HfNbC₂ [P4/mmm, No. 123], biaxially strained by +3% in the (001) plane | PBEsol | min. optical phonon freq. at Γ (imag. as negative) 175.3 cm-1
stishovite (SiO₂) | PBEsol (remark: doubtful) | ΔE (vs. Cmce phase) 54.14 meV/atom
CdTe [P6₃/mmc, No. 194] | PBEsol | D_calc 7.296 g cm⁻³ | average nearest-neighbor distance 3.012 Å | lattice constant a 4.236 Å | length of lattice vector c 7.030 Å | ⟨dNN⟩ (Cd site, 8-fold coordination) 3.138 Å; vs lab value: CdTe (F-43m): density 5.85 g/cm³ (polycrystal, hot-pressed)
YSc₂In₃N₆ [C2/m, No. 12], biaxially strained by +1% in the (010) plane | PW91 (remark: doubtful) | electron effective mass m* 0.21 m_e